First-principles data

When near-interfacial H_i defect in an a-HfO<sub>2</sub>/a-In<sub>2</sub>O<sub>3</sub> stack (1.7 Å into the amorphous In2O3 from interface 2, bonded to 1 O at charge +1, bonded to 2 In at charge -1) is calculated with HISS (remark: one site in one model; shallow levels aren't counted), the only stable charge state within the gap of amorphous In<sub>2</sub>O<sub>3</sub> is 1 e.